Computed values

V7Mn6Fe2 intermetallic in P2/m, monoclinic, (10-1) surface plane by r2SCAN => vacuum work function 4.2 eV
CGaGeTi2 in Pnma, orthorhombic, (100) surface plane by r2SCAN => vacuum work function 4.7 eV
PtAlSi (platinum aluminum silicide) in F-43m, cubic, (110) surface plane by r2SCAN => vacuum work function 4.8 eV
Ni2B (nickel boride) in I4/mcm, tetragonal, (111) surface plane, nonmagnetic calculation by r2SCAN => vacuum work function 5.0 eV
MnFe2Sn3 intermetallic in Cmmm, orthorhombic, (001) surface plane by r2SCAN => vacuum work function 4.7 eV
Sc2Ta3Hg2C4 (scandium tantalum mercury carbide) in P-3m1, trigonal, (0001) surface plane by r2SCAN => vacuum work function 4.2 eV
La2Rh4Pb3 intermetallic in Cmce, orthorhombic, (110) surface plane by r2SCAN+rVV10 => vacuum work function 3.7 eV
IrGe2 in P2/m, (102) surface by r2SCAN => vacuum work function 4.6 eV
MgIr3Ge2 (magnesium iridium germanide) in Pnma, orthorhombic, (210) surface plane by r2SCAN => vacuum work function 4.8 eV
Sr2Sc5O9 (strontium scandium oxide) in C2/m, monoclinic, (10-2) surface plane by r2SCAN => vacuum work function 2.6 eV
Y3InS (yttrium indium sulfide) in Pnma, orthorhombic, (103) surface plane by r2SCAN+rVV10 => vacuum work function 3.2 eV
HfGa2Al intermetallic in I4/mmm, tetragonal, (112) surface plane by r2SCAN => vacuum work function 4.0 eV